HSE06 at r2SCAN's lattice predicts that the (Oᵢ + Ga_Si) complex in 4H-silicon carbide (4H polytype, charge 0, Cs symmetry) has a d(O–C) at the defect of 1.353 angstrom. r2SCAN+rVV10 predicts that an O atom (in C2H3O2; bonded to C; accepting an H bond from O) of reacted acetic acid (split into C2H3O2 (on Hf) and H (on O)) on pristine surface of amorphous HfO₂ (coverage 0.84 per nm²) (remark: one small patch, and a learned potential made the glass; other products may be lower) has an O–C bond length of 1.22 angstrom, a H···A distance as acceptor A in O–H···A of 1.63 angstrom and a height above the topmost non-hydrogen atom of the adsorbate-free surface of 1.5 angstrom.